First-principles data

Nb6RuIn (Pm-3)
functional: hybrid DFT (HSE06)
density of states within about 0.4 eV of the Fermi energy: 0.567 states/eV per atom

Ti4Zn (No. 139), v_Ti× defect (next to 12 Ti), 25 atoms per supercell
functional: r²SCAN+D3(BJ)
density of states within about 0.4 eV of the Fermi energy: 1.118 states/eV per atom

Sc5Ge3 (No. 193), Ru_Ge defect, on 1 of 12 sublattice sites
functional: DFT (LDA)
density of states within about 0.4 eV of the Fermi energy: 0.724 states/eV per atom

Ba3Bi4O12 (No. 204), Bi_i× defect, 38 atoms per supercell
functional: HSE03
density of states within about 0.4 eV of the Fermi energy: 0.069 states/eV per atom

ζ′-Au5Sn, Li_Au defect (next to 10 Au and 2 Sn), on 1 of 20 sublattice sites
functional: DFT (LDA)
density of states within about 0.4 eV of the Fermi energy: 0.282 states/eV per atom

YZr3C2S2 (No. 156), P_C defect (next to 6 Zr), on 1 of 8 sublattice sites
functional: DFT (r2SCAN)
density of states within about 0.4 eV of the Fermi energy: 0.297 states/eV per atom

Zr2TaGe2 (No. 127)
functional: hybrid DFT (HSE06)
density of states within about 0.4 eV of the Fermi energy: 0.352 states/eV per atom

Zr2Si (I4/mcm), W substituting for Zr, 1 in 16
functional: DFT (r2SCAN)
density of states within about 0.4 eV of the Fermi energy: 0.469 states/eV per atom

Sr2Ag4BiSb3 (P-4m2)
functional: hybrid DFT (HSE06)
density of states within about 0.4 eV of the Fermi energy: 0.215 states/eV per atom

V3Mo (No. 225)
functional: hybrid DFT (HSE06)
density of states within about 0.4 eV of the Fermi energy: 1.136 states/eV per atom

ordered Hf0.75Zr0.25Se1.5Te0.5 (No. 8)
functional: rVV10
density of states within about 0.4 eV of the Fermi energy: 0.192 states/eV per atom

Ba2CuO4 (I4/mmm)
functional: optPBE-vdW
remark: doubtful: the average over energy may be far from the value at the Fermi level itself, and can even change the other way
density of states within about 0.4 eV of the Fermi energy: 0.659 states/eV per atom